Q: What does rev-vdW-DF2 give for the reaction Hf(CH3NCH2)(N(CH3)2)3* → Hf(N(CH3)2)3* + CH3NCH2* on Si-terminated HfSi(210) (axes b < c < a)?
A: The Hf-N bond length in the transition state (breaking bond) is 3.58 angstrom, the imaginary frequency of the transition state (magnitude, rigid slab) is 42 cm-1, the net Bader charge of the adsorbate at the transition state is -0.86 e and the zero-point vibrational energy correction to the forward reaction barrier is -0.04 eV.